* amorphous SiO2 film surface with an areal OH density of 4.1/nm², reaction Ru(acac)2(CO)2 → Ru(acac)2(CO)* + CO (Ru(acac)2(CO)2 = bis(acetylacetonato)dicarbonylruthenium) at a full inhibitor layer of bis(dimethylamino)dimethylsilane (bound by SiMe2(NMe2)2 + H* → SiC4H12N* + C2H7N; 2.1 per nm²), 1.45 nm² cell: HSE06-D3(BJ)//r2SCAN+rVV10 (remark: not checked against measurements; one patch of a glass that a learned potential made; the slab has a lower form) E_TS relative to the separated reactants 1.52 eV, activation barrier relative to the adsorbed state 2.36 eV, increase in TS energy caused by the inhibitor, relative to the uninhibited surface, each at its best site 0.98 eV, reaction energy from the separated reactants to the adsorbed products 1.37 eV, ΔE, separated reactants → separated products 1.30 eV